As1 P1 Ti1 W1 in Imm2, (010) face, 8.3 Å film by DFT (PBEsol) -> mean distance to the closest neighbouring atom 2.437 angstrom, z$_{max}$ − z$_{min}$ of the slab's atomic positions 7.064 angstrom, minimum nearest-neighbour distance 2.313 angstrom
Ag1 Li1 Nb1 O6 Ta1 in R3 by HSE06@PBE -> calculated band gap 4.27 eV
Al1 H1 S2, sheet by HSE06@PBE -> ionization potential (IP) 6.00 eV
Se4 Te2 Ti2 Zr1 in C2/m by PBE+D3(BJ) -> formation energy -1.04 eV per atom
ordered CoGe$_{0.25}$Si$_{0.75}$ in R3 by SCAN -> calculated E$_{gap}$ (HOMO-LUMO) 0.000 eV
ordered Sn$_{0.5}$Ge$_{0.5}$Se in P2$_1$/m, sheet, 2 layers by r²SCAN+rVV10 -> ionization potential (IP) 4.87 eV
ordered Sn$_{0.25}$Si$_{0.25}$Ge$_{0.5}$ in P3m1 by GFN1-xTB (tight binding) -> average volume per atom 25.3 Å³/atom
C1 Hf2 Si1 in Pmn2$_1$, (100) face, 8.0 Å film by DFT (PBE) -> work function 3.73 eV
w-aluminum nitride, (10$\bar{1}$0) face, 10.7 Å film by HSE06@PBE -> calculated smallest valence-to-conduction band gap at the same k-point 4.061 eV; vs observed: bulk AlN (adamantine, P63mc): band gap = 6.2 eV (300 K)
intermetallic Ir$_4$Cd in R$\bar{3}$m, (10$\bar{1}$1) face, 9.5 Å film by DFT (LDA) -> work function 4.77 eV
ordered In$_{0.2}$Ga$_{0.4}$Al$_{0.4}$As$_{0.2}$P$_{0.8}$ in Cm by GFN1-xTB (tight binding) -> K$_0$ 69 GPa
C2 Nb1 Si1 in P6$_3$mc, Sb$_\text{Nb}$, 1 in 8 by DFT (LDA) -> a 3.178 angstrom, cell length c 11.05 angstrom, average distance from the dopant site to its 4 nearest neighbors 2.121 angstrom, ΔV/V (per-atom volumes) 0.950 %
Bi1 Sb1 Te3 in C2/m, sheet, 1 layer by PBE+D3(BJ) -> formation energy -0.09 eV per atom
tin hafnium germanide (SnHfGe$_2$) in R3m, As$_\text{Ge}$ (next to 3 Hf and 1 Sn), 7.14% As by DFT (r2SCAN) (remark: doubtful: the average over energy may be far from the value at the Fermi level itself, and can even change the other way) -> DOS within ~0.4 eV of E$_F$ 0.189 states/eV per atom
Ba1 O6 Sb1 Ta1 in P312, neutral V$_\text{O}$, 27-atom cell, from the pure elements by MACE-MPA-0 (machine-learned potential) -> E$_{form}$ 3.63 eV
tantalum molybdenum oxide (TaMoO$_4$) in Pm, sheet, 1 layer by DFT (LDA) -> work function 7.89 eV